Computed values

Y3Al4C5 (P3m1) by DFT (r2SCAN) => computed band gap 0.00 eV
HgTiTe2 (P63/mmc) by DFT (r2SCAN) => V/N 29.7 Å3/atom
Pt2InSn2 (P63/mmc), (0001) surface by RPBE (remark: on (0001), nearest to Pt and Sn) => final-state energy EFS for CH4 dissociation (adjacent fragments, RPBE) 0.86 eV
SrPbF4 (P4/nmm) by r2SCAN+rVV10 => V/N 16.5 Å3/atom